SbNSe (space group P2_1/c) by r2SCAN+D3(BJ) (remark: doubtful: it relaxed to a cell whose proportions differ from the given one's by over 8%) => mean atomic volume 32.5 Å3/atom